Calculated properties

amorphous InGaZnO₄ quenched at 270 K/ps, Ga atom (bonded to 4 O; 3.90 Å from the defect) at an O vacancy (charge 0; the missing O was bonded to 2 In and 1 Ga; nearest metals In at 1.7 Å, In at 1.8 Å, Ga at 2.4 Å, Ga at 3.5 Å and In at 3.7 Å) by r²SCAN (remark: such values missed their lab check; a learned potential made the glass; includes a lasting rearrangement of the glass) → NQCC C_Q for Ga-71 -13.7 MHz, electric-field-gradient (EFG) asymmetry η 0.43
the reaction MoO2F2* → MoOF2* + O* on Mo(321) by optB88-vdW//rev-vdW-DF2 (remark: this method puts whole depositions too far uphill) → surface reaction energy ΔE, each adsorbate in its own cell -0.31 eV